{"compound": "Mg2LuAs2", "space_group": "P-3m1", "system": "on the lattice of Mg2LaAs2", "method": "PBEsol", "density of electronic states g(E) within roughly 0.2 eV on either side of the Fermi level [states/eV per atom]": 0.429}
{"compound": "La6As3P", "space_group": "Cm", "system": "+1% uniaxial strain along [100]", "method": "AM05", "density of electronic states g(E) within roughly 0.2 eV on either side of the Fermi level [states/eV per atom]": 0.879}
{"compound": "Zr3HfC", "space_group": "Pm-3m", "method": "BEEF-vdW", "density of electronic states g(E) within roughly 0.2 eV on either side of the Fermi level [states/eV per atom]": 1.176}
{"compound": "Zr3ScC", "space_group": "Pm-3m", "system": "using the ScZr3O cell parameters", "method": "HSE06", "remark": "doubtful", "density of electronic states g(E) within roughly 0.2 eV on either side of the Fermi level [states/eV per atom]": 0.728}
{"compound": "Ti3IrAgIn3", "space_group": "P-6", "method": "HSE06", "remark": "doubtful: the average over energy may be far from the value at the Fermi level itself, and can even change the other way", "density of electronic states g(E) within roughly 0.2 eV on either side of the Fermi level [states/eV per atom]": 0.411}
{"compound": "PtY2P", "space_group": "Amm2", "method": "vdW-DF2", "density of electronic states g(E) within roughly 0.2 eV on either side of the Fermi level [states/eV per atom]": 0.535, "mean carrier speed at the Fermi energy [10⁵ m/s]": 3.970}
{"compound": "ThCr2Si2-type Ni2LaAs2", "system": "under biaxial strain of +1.5% in the (001) plane", "method": "HSEsol", "density of electronic states g(E) within roughly 0.2 eV on either side of the Fermi level [states/eV per atom]": 0.299, "total energy per atom referenced to zero strain [meV per atom]": 4.988, "average of the two in-plane principal stresses (tension taken as positive) [GPa]": 3.322}
{"compound": "Pb2Au2La", "space_group": "I4/mmm", "method": "MS0", "density of electronic states g(E) within roughly 0.2 eV on either side of the Fermi level [states/eV per atom]": 0.343}